DFT results

Q: What does MACE-MPA-0+D3(BJ) (machine-learned potential) give for CdZnAl4O8 (F-43m)?
A: The lowest optical-branch frequency at the BZ center (negative for an imaginary mode) is 156.3 cm⁻¹.

Q: What does LDA give for La2Ag4ZnAl (R-3m)?
A: The formation energy is -0.21 eV atom⁻¹.

Q: What does PET-MAD-S 1.6+D3(BJ) (machine-learned potential) give for Cu2InGaTe4 (I-4) (-1.5% [001] uniaxial strain)?
A: The atomic volume is 28.2 Å3/atom.

Q: What does r2SCAN give for cadmium(II) bromide (CdBr2) (P-3m1) (remark: doubtful: it includes the strain energy of another functional's geometry)?
A: The formation energy is -1.17 eV atom⁻¹.
As measured, CdBr2 (C19, R-3m) has a formation enthalpy of -316.2 kJ/mol, or -1.092 eV/atom (298.15 K).

Q: What does PBEsol give for ScInO3 (R32) ((0001)-plane biaxial strain: +1%)?
A: The length of lattice vector a is 5.450 angstrom, the c-axis lattice parameter is 14.28 angstrom, the mass density is 5.637 g/cm³, the average nearest-neighbor distance is 2.101 angstrom, the shortest In–X distance (X in the first shell) is 2.126 angstrom and the longest In–X distance (X = first-shell neighbor) is 2.272 angstrom.

Task: estimate the LDA result for TiV3O8 (Cm) ((001)-plane biaxial strain: -2.4%).
Answer: density of states N(E) averaged over approximately E_F ± 0.4 eV 0.434 states/eV per atom, spin polarisation near the Fermi level 75.71 % and highest spin moment of any atom 1.103 μB

Task: estimate the PBEsol result for BaPbTi2O6 (Fm-3m).
Answer: bulk modulus K 185 GPa

Task: estimate the PBE result for double perovskite Cs2AgAsCl6 (Fm-3m) (remark: without LO-TO splitting).
Answer: maximum zone-center phonon frequency (no LO-TO splitting) 249 cm⁻¹

Task: estimate the LDA result for LiNbO3-type manganese metastannate ((0001)-plane biaxial strain: +2%).
Answer: highest spin moment of any atom 4.256 μB

Task: estimate the MACE-MPA-0 (machine-learned potential) result for Mg2LaTaO6 (R-3) ((0001)-plane biaxial strain: +2%).
Answer: strain energy per atom 10.28 meV/atom and average in-plane stress (tensile positive) 6.088 GPa

Q: What does AM05+U give for YCuOS (Pmm2) (at 5 GPa)?
A: The atomic volume is 15.9 Å3/atom.

Task: estimate the PBEsol result for Ga4NPAs2 (R3m).
Answer: formation energy -0.19 eV atom⁻¹